First-principles data

compound, space group, system, functional, remark, energy of substitution [eV]
In5Al2P7, P1, "silicon-on-indium substitution (Si_In) (site 2 of 5), on 1 of 10 sublattice sites", DFT (r2SCAN), doubtful, 1.41
Co2AlSi2, P-3m1, "chromium-on-aluminum substitution (Cr_Al), on 1 of 6 sublattice sites", DFT-PBEsol, -, 1.77
Mn2FeTaO6, R3, "Cr substituting for Mn (site 1 of 2), 1 in 8", r2SCAN+rVV10, doubtful: it includes the strain energy of another functional's geometry, -0.20
β-tungsten silicide, -, "lanthanum-on-tungsten substitution (La_W), on 1 of 9 sublattice sites", DFT (r2SCAN), -, 4.32
La2PtAs2, P6_3/mmc, "tin-on-arsenic substitution (Sn_As) (6-fold site), on 1 of 12 sublattice sites", DFT-PBEsol, -, 2.03
MgLa2SnO6, R-3, "Ba substituting for La, 1 in 6", DFT (r2SCAN), -, 4.15
HfNbTi2O8, Pmm2, "N substituting for O (site 8 of 8), 1 in 16", SevenNet-l3i5 (machine-learned potential), -, 2.97
Cu2ZnGeTe4, I-42m, "Ir substituting for Zn, 1 in 5", DFT (LDA), doubtful: it includes the strain energy of another functional's geometry, 2.20
W2Ir5Pt, Amm2, "silver-on-iridium substitution (Ag_Ir) (site 2 of 3), on 1 of 20 sublattice sites", OFR2, doubtful: it includes the strain energy of another functional's geometry, 1.83
ordered AlP0.125As0.75Sb0.125, Pmm2, "silicon-on-phosphorus substitution (Si_P), on 1 of 4 sublattice sites", DFT-PBEsol, doubtful, 2.18
A15 Cr3Ge, -, "lead-on-germanium substitution (Pb_Ge), on 1 of 8 sublattice sites", SG4, doubtful: it includes the strain energy of another functional's geometry, 3.52
Ti6ZnBi, P-6m2, "lead-on-bismuth substitution (Pb_Bi), on 1 of 6 sublattice sites", DFT (r2SCAN), -, 0.07
YMo2Si2C, P4/mmm, "gallium-on-silicon substitution (Ga_Si), on 1 of 16 sublattice sites", DFT-PBEsol, -, 0.40
InAu5Sb2, P2_1/m, "lead-on-indium substitution (Pb_In), on 1 of 4 sublattice sites", r2SCAN+SOC, doubtful: it includes the strain energy of another functional's geometry, 0.21
Ca₄IrO₆, "R-3c, No. 167", "bismuth at the iridium position, 1/4 substitution", DFT-PBEsol, -, 0.73
Cu3SbTe4, I-42m, "zinc-on-copper substitution (Zn_Cu) (site 2 of 2), on 1 of 12 sublattice sites", r2SCAN+SOC, doubtful: it includes the strain energy of another functional's geometry, -0.48
ordered Hf0.75Ti0.25Se2, P-3m1, "phosphorus-on-selenium substitution (P_Se) (site 3 of 4), on 1 of 24 sublattice sites", r2SCAN+D3(BJ), -, 1.81
SrCa8Sb6, R-3, "Se substituting for Sb, 1 in 12", DFT-PBEsol, -, -0.81
tetragonal silver indium disulfide, -, "tantalum-on-silver substitution (Ta_Ag), on 1 of 10 sublattice sites", AM05, doubtful: it includes the strain energy of another functional's geometry, 2.22
SrPd3Si, C2/m, "Ag substituting for Pd (12-fold site), 1 in 18", r2SCAN+SOC, doubtful: it includes the strain energy of another functional's geometry, 0.93
In2GaAl3Sb6, Pm, "As substituting for Sb (site 4 of 6), 1 in 24", hybrid DFT (HSE06), -, -0.39
Au7In6Sn2, R3, "germanium-on-tin substitution (Ge_Sn) (10-fold site), on 1 of 4 sublattice sites", hybrid DFT (HSE06), -, 0.10
C15 TiCo2, Fd-3m, "Mg substituting for Ti, 1 in 8", DFT (r2SCAN), -, 1.04
Y2BiTe, R-3m, "iodine-on-tellurium substitution (I_Te), on 1 of 7 sublattice sites", DFT (r2SCAN), -, 1.41